{"formula": "Cu2NiIn", "sg": "P4/mmm", "xc": "DFT-r2SCAN", "average DOS within approximately ±0.2 eV of the Fermi level [states/eV per atom]": 0.462, "⟨vF⟩ [10⁵ m/s]": 6.198}
{"formula": "TiAl3-type Pd3In", "xc": "vdW-DF3-opt2", "average DOS within approximately ±0.2 eV of the Fermi level [states/eV per atom]": 0.416, "⟨vF⟩ [10⁵ m/s]": 6.324}
{"formula": "MgPtAl5", "sg": "P4/mmm, no. 123", "xc": "DFT-PBEsol", "average DOS within approximately ±0.2 eV of the Fermi level [states/eV per atom]": 0.353}
{"formula": "Mg2NbCu3", "sg": "P4/mmm", "xc": "r2SCAN+SOC", "average DOS within approximately ±0.2 eV of the Fermi level [states/eV per atom]": 0.418}
{"formula": "BaSrGa2Sn2", "sg": "P4mm", "xc": "DFT-HSE06", "average DOS within approximately ±0.2 eV of the Fermi level [states/eV per atom]": 0.455}
{"formula": "cubic ReO3", "sg": "Pm-3m", "case": "+1% uniaxial strain along [111]", "xc": "DFT-HSE06", "average DOS within approximately ±0.2 eV of the Fermi level [states/eV per atom]": 0.174, "⟨vF⟩ [10⁵ m/s]": 10.83}
{"formula": "Cr3N", "sg": "P6322, no. 182", "case": "(0001) plane strained biaxially by -4.5%", "xc": "DFT-PBEsol", "average DOS within approximately ±0.2 eV of the Fermi level [states/eV per atom]": 0.896, "strain energy [meV atom⁻¹]": 68.89, "mean in-plane stress (negative in compression) [GPa]": -26.26}
{"formula": "Y3Ag2In", "sg": "P4/mmm, no. 123", "xc": "MN15-L", "average DOS within approximately ±0.2 eV of the Fermi level [states/eV per atom]": 0.977}